formula, case, method, bond length d(Si-N) [Å], shortest Si–C bond [Å], distance from Si to its farthest bonded C neighbor [Å], height above the topmost non-hydrogen atom of the adsorbate-free surface [Å]
"hydroxylated α-Al2O3(0001), with 15.3 bridging OH per nm²", "Si atom (in a molecule with no bond to the surface; bonded to N and 3 C) of intact adsorbed SiMe3(NMe2), coverage 0.73 per nm²", r²SCAN+rVV10, 1.76, 1.87, 1.88, 3.6